First-principles data

With r²SCAN, we obtain for Ge_{i} migration in TiSi (titanium monosilicide) in Pnma (axes b < c < a) (remark: not checked against measurements) an energy barrier for migration parallel to [010] of 1.88 eV, an E_m (3D) of 2.26 eV, a formation energy of the highest transition state for Ge migration, referenced to bulk Ge of 6.23 eV, an energy cost of the true interstitial over the most stable form, where it replaces a host atom on its site of 0.57 eV and an interstitial migration energy E_m along a path that never takes a substitutional site of 1.31 eV. Calculations on Os_{i} migration in WC (tungsten carbide) in P-6m2 with optB86b-vdW on r2SCAN geometries (remark: not checked against measurements) yield a migration barrier within the (001) plane of 0.81 eV, an upper bound on the 3D migration barrier of 3.78 eV and a formation energy of the highest transition state for Os migration, referenced to bulk Os of 12.61 eV. With r²SCAN, we obtain for platinum diffusion by exchange with a vacancy in Ru2Al3 in I4/mmm (starting from Pt_Al + V_Al, lowest-energy pair with Pt moved to the Ru site) (remark: not checked against measurements; an upper bound; activation energies built on it missed their lab check) a migration barrier within the (001) plane of 1.58 eV, an upper bound on the 3D migration barrier of 3.08 eV and a highest saddle-point energy for solute jumps, relative to the most stable solute–vacancy pair of 0.63 eV. Calculations on Al migration by the vacancy mechanism in Ni3Si in Pm-3m (on Ni's site, paired with a vacancy of Ni) with PBEsol on r2SCAN geometries (remark: not checked against measurements; an upper bound; activation energies built on it missed their lab check) yield an E_m (3D) of 1.08 eV and a highest saddle-point energy for solute jumps, relative to the most stable solute–vacancy pair of 0.75 eV. Calculations on Ge_{i} migration in Ta4N5 in I4/m with RPBE on r2SCAN geometries (remark: not checked against measurements; a lower path may be missing) yield an energy barrier for migration parallel to [001] of 3.25 eV, an upper bound on the 3D migration barrier of 4.23 eV and a formation energy of the highest transition state for Ge migration, referenced to bulk Ge of 8.21 eV. Calculations on zirconium diffusion by exchange with a vacancy in RhSi (rhodium silicide) in Pnma (Rh-substitutional, in a pair with V_Rh, axes chosen so that c > a > b) with PBEsol on r2SCAN geometries (remark: not checked against measurements; an upper bound; activation energies built on it missed their lab check) yield an energy barrier for migration parallel to [010] of 2.78 eV, an upper bound on E_m for in-plane migration in (001) of 3.01 eV, an upper bound on the 3D migration barrier of 3.78 eV and a highest saddle-point energy for solute jumps, relative to the most stable solute–vacancy pair of 1.28 eV. With RPBE on r2SCAN geometries, we obtain for Re_{i} migration in TaB2 (tantalum diboride) in P6/mmm (remark: not checked against measurements) a migration barrier within the (001) plane of 3.04 eV, an upper bound on the 3D migration barrier of 4.34 eV, a formation energy of the highest transition state for Re migration, referenced to bulk Re of 10.93 eV, an energy cost of the true interstitial over the most stable form, where it replaces a host atom on its site of 2.24 eV and an interstitial migration energy E_m along a path that never takes a substitutional site of 1.67 eV. With RPBE on r2SCAN geometries, we obtain for molybdenum diffusion by exchange with a vacancy in Ni2Al3 in P-3m1 (occupying the Al lattice site, associated with a missing Al atom) (remark: not checked against measurements; activation energies built on it missed their lab check) a migration barrier within the (001) plane of 0.86 eV, an upper bound on the 3D migration barrier of 1.08 eV and a highest saddle-point energy for solute jumps, relative to the most stable solute–vacancy pair of 0.92 eV. With r²SCAN, we obtain for Re_{i} migration in Nb4N3 in I4/mmm (remark: not checked against measurements; a lower path may be missing) a migration barrier within the (001) plane of 2.64 eV, an E_m (3D) of 2.88 eV and a formation energy of the highest transition state for Re migration, referenced to bulk Re of 9.95 eV. Calculations on zinc diffusion by exchange with a vacancy in Re (rhenium) in P6_3/mmc (occupying the Re lattice site, associated with a missing Re atom) with optB86b-vdW on r2SCAN geometries (remark: not checked against measurements) yield an E_m (3D) of 1.78 eV, a highest saddle-point energy for solute jumps, relative to the most stable solute–vacancy pair of 1.19 eV and a vacancy–solute binding energy, positive for attraction of 0.21 eV. With GGA-PBEsol, we obtain for Ru migration by the interstitial mechanism in zinc-blende ZnS in F-43m (path: the lowest for long-range travel, charge 0) (remark: not checked against measurements) a migration energy ΔE_m of 0.62 eV, a pressure derivative of the migration barrier, dE_m/dP of 8.4 Å³, a dE_m/dε for in-plane biaxial strain, (001) plane (ε > 0 in tension, min. over orientations) of -42 meV/%, a rate of change of the diffusion barrier with equibiaxial tensile strain in the (001) plane, highest value over orientations of -14 meV/%, a smallest signed change in migration barrier per unit tensile strain over all orientations, uniaxial stress along [110] of -42 meV/% and a (∂E_m/∂ε)_max over orientations, uniaxial stress along [110], tension positive of 0 meV/%. With RPBE on r2SCAN geometries, we obtain for indium diffusion by exchange with a vacancy in ZrSi2 (zirconium disilicide) in Cmcm (substitutional on the Si site, bound to V_Si, lattice parameters c < a < b) (remark: not checked against measurements; activation energies built on it missed their lab check) a migration barrier within the (010) plane of 0.96 eV, an upper bound on the 3D migration barrier of 2.27 eV and a highest saddle-point energy for solute jumps, relative to the most stable solute–vacancy pair of 0.43 eV. Calculations on Ag migration by the vacancy mechanism in ZrB2 in P6/mmm (on Zr's site, paired with a vacancy of Zr) with r²SCAN (remark: not checked against measurements; activation energies built on it missed their lab check) yield a migration barrier within the (001) plane of 4.64 eV, an upper bound on the 3D migration barrier of 8.33 eV and a highest saddle-point energy for solute jumps, relative to the most stable solute–vacancy pair of 0.63 eV. Calculations on diffusion of the pair of substitutional S and a vacancy on Ni sites along the coincidence interface of NiAl(110) with two sheets of graphene (9:20 interface supercell, layers twisted by 30°, graphene lattice strained 0.8% and -1.2%) with rev-vdW-DF2 (remark: the same calculation in r2SCAN missed its lab check; an idealized interface) yield a migration activation energy E_a,m parallel to [001] of 1.74 eV. With r²SCAN, we obtain for Be_{i} migration in MoN (molybdenum mononitride) in Pnma (axes b < c < a) (remark: not checked against measurements; the perfect host can distort, which makes this less sure) a migration barrier within the (100) plane of 3.38 eV, an upper bound on the 3D migration barrier of 3.47 eV and a formation energy of the highest transition state for Be migration, referenced to bulk Be of 5.39 eV. Calculations on silicon diffusion by exchange with a vacancy in RhAl (rhodium aluminide) in Pm-3m (occupying the Al lattice site, associated with a missing Al atom) with PBEsol on r2SCAN geometries (remark: not checked against measurements; activation energies built on it missed their lab check) yield an E_m (3D) of 2.24 eV and a highest saddle-point energy for solute jumps, relative to the most stable solute–vacancy pair of 1.77 eV. With HSE, we obtain for Si_{i} migration in cubic yttrium(III) oxide in Ia-3 (path: the lowest for long-range travel, charge 0) (remark: not checked against measurements) a migration energy ΔE_m of 1.45 eV. Calculations on Re migration by the vacancy mechanism in Hf in P63/mmc (on Hf's site, paired with a vacancy of Hf) with RPBE on r2SCAN geometries (remark: not checked against measurements) yield a migration barrier within the (001) plane of 0.92 eV, an upper bound on the 3D migration barrier of 1.02 eV, a highest saddle-point energy for solute jumps, relative to the most stable solute–vacancy pair of 0.92 eV and a vacancy–solute binding energy, positive for attraction of 0.17 eV. Calculations on Cr_{i} migration in MoC (molybdenum monocarbide) in P-6m2 with optB86b-vdW on r2SCAN geometries (remark: not checked against measurements) yield a migration barrier within the (001) plane of 1.60 eV, an upper bound on the 3D migration barrier of 2.95 eV and a formation energy of the highest transition state for Cr migration, referenced to bulk Cr of 7.93 eV. With RPBE on r2SCAN geometries, we obtain for beryllium diffusion by exchange with a vacancy in Zr (zirconium) in P6_3/mmc (occupying the Zr lattice site, associated with a missing Zr atom) (remark: not checked against measurements) a migration barrier within the (001) plane of 0.90 eV, an upper bound on the 3D migration barrier of 0.94 eV, a highest saddle-point energy for solute jumps, relative to the most stable solute–vacancy pair of 0.90 eV and a vacancy–solute binding energy, positive for attraction of 0.00 eV. Calculations on Be_{i} migration in CoSi2 (cobalt disilicide) in Fm-3m with RPBE on r2SCAN geometries (remark: not checked against measurements) yield an E_m (3D) of 2.11 eV and a formation energy of the highest transition state for Be migration, referenced to bulk Be of 2.76 eV. With PBEsol on r2SCAN geometries, we obtain for potassium diffusion by exchange with a vacancy in Mo (molybdenum) in Im-3m (occupying the Mo lattice site, associated with a missing Mo atom) (remark: not checked against measurements) an E_m (3D) of 1.93 eV, a highest saddle-point energy for solute jumps, relative to the most stable solute–vacancy pair of 1.93 eV and a vacancy–solute binding energy, positive for attraction of 1.08 eV. Calculations on Be migration by the interstitial mechanism in TaN in P-6m2 with RPBE on r2SCAN geometries (remark: not checked against measurements) yield a migration barrier within the (001) plane of 3.92 eV, an upper bound on the 3D migration barrier of 5.23 eV and a formation energy of the highest transition state for Be migration, referenced to bulk Be of 7.04 eV. With PBEsol on r2SCAN geometries, we obtain for Cr migration by the interstitial mechanism in Ti in P63/mmc (remark: not checked against measurements; a lower path may be missing; activation energies built on it missed their lab check) an energy barrier for migration parallel to [001] of 0.13 eV. With r²SCAN, we obtain for diffusion of the pair of substitutional Cl and a vacancy on Co sites along the coincidence interface of Si-terminated CoSi2(111) with β-Si3N4(0001) (4:1 surface unit cells, twist angle 0°, in-plane strain in Si3N4 of -1.2% and -1.2%) (remark: this method missed its lab check; an idealized interface; depends on the coverage, as the cell is narrow) a migration activation energy E_a,m parallel to [-101] of 2.89 eV and a migration activation energy E_a,m parallel to [1-21] of 2.89 eV. With GGA-PBEsol, we obtain for diffusion of the Zn_{Al}-Va_{Al} complex in theta-aluminium oxide (path: the lowest for long-range travel along one line, charge -4) (remark: the pair may not be bound; not checked against measurements) a migration energy ΔE_m of 2.44 eV. Calculations on molybdenum-on-silicon-site plus silicon monovacancy pair in MoSi2 (molybdenum disilicide) in I4/mmm with GGA-PBEsol (remark: the same calculation in r2SCAN missed its lab check on diffusion in compounds; uses lower magnetic states in which it wasn't relaxed) yield an activation energy for migration within the ab plane of 1.25 eV. With PBEsol on r2SCAN geometries, we obtain for tantalum diffusion by exchange with a vacancy in W (tungsten) in Pm-3n (occupying the W lattice site, associated with a missing W atom) (remark: not checked against measurements) an energy barrier for migration parallel to [100] of 3.05 eV, an upper bound on the 3D migration barrier of 3.16 eV, a highest saddle-point energy for solute jumps, relative to the most stable solute–vacancy pair of 1.06 eV and a vacancy–solute binding energy, positive for attraction of 0.11 eV. Calculations on diffusion of the interstitial N along the coincidence interface of C54 TiSi2(001) with bcc Ta(110) (matched at 6:15 surface cells, rotated by 10.7°, Ta strained by 1.6% and 0.2%, with a the shortest axis and c the longest) with GGA-PBEsol (remark: the same calculation in r2SCAN missed its lab check; an idealized interface; the defect probably lies lower away from the interface) yield a migration activation energy E_a,m parallel to [110] of 1.88 eV, an E_m (in-plane, ⊥ [110]) of 1.88 eV, a lowest-direction migration energy relative to bulk of 1.07 eV and a migration barrier in the easiest direction minus the bulk's, plus the segregation energy of -2.22 eV. With GGA-PBEsol, we obtain for diffusion of the interstitial C in bulk C54 TiSi2 (remark: the same calculation in r2SCAN missed its lab check) an activation barrier for migration of 0.94 eV. With RPBE on r2SCAN geometries, we obtain for Sb migration by the interstitial mechanism in Ti2AlN in P63/mmc (remark: not checked against measurements) a migration barrier within the (001) plane of 1.31 eV, an upper bound on the 3D migration barrier of 8.61 eV, a formation energy of the highest transition state for Sb migration, referenced to bulk Sb of 3.59 eV, an energy cost of the true interstitial over the most stable form, where it replaces a host atom on its site of 1.27 eV and an interstitial migration energy E_m along a path that never takes a substitutional site of 10.50 eV. Calculations on Os_{i} migration in Ta5N6 in P6_3/mcm with PBEsol on r2SCAN geometries (remark: not checked against measurements; may be a little too low, as the path may rely on the cell's periodic images) yield a migration barrier within the (001) plane of 3.37 eV, an upper bound on the 3D migration barrier of 5.05 eV and a formation energy of the highest transition state for Os migration, referenced to bulk Os of 8.74 eV.